Within r2SCAN, the (11-20) surface of YScO2 (R-3m) (10.6 Å film) is found to have a calculated bandgap of 0.00 eV.
Within PBEsol, AlHfNbO6 (P42nm) is found to have an elastic tensor component C13 of 144.9 GPa, an elastic tensor component C33 of 475.8 GPa, an elastic tensor component C44 of 110.9 GPa, a Poisson's ratio (Voigt–Reuss–Hill average) of 0.282, a vL (polycrystal) of 7.449 km/s and a shear sound speed (polycrystalline) of 4.101 km/s.
The (100) surface plane of CaGe3 (I4/mmm) (7.6 Å thick) was studied in PBEsol, where its DOS near EF (about ±0.2 eV) equals 0.421 states/eV per atom.
Within PBEsol, TiAgF6 (P-1) is found to have a maximum local spin moment of 0.592 μ_B.
chalcopyrite LiGaTe2 (I-42d) was studied in PET-MAD-S 1.6 (machine-learned potential), where its mean atomic volume equals 29.9 Å³/atom.
F_O (4-fold site) in ScHf2NbO8 (C2) (1 in every 16 substituted) was studied in LDA (remark: doubtful: it includes the strain energy of another functional's geometry), where its energy of substitution equals 0.25 eV.
Within r²SCAN+SOC, AgCuTl2Cl6 (I4/mmm) (remark: doubtful: it includes the strain energy of another functional's geometry) is found to have a formation enthalpy of -0.86 eV atom⁻¹.
Within HSE06, Ti4CoRu5Ir2Al4 (I4mm) (far pair) is found to have a DOS near EF (about ±0.4 eV) of 0.148 states/eV per atom.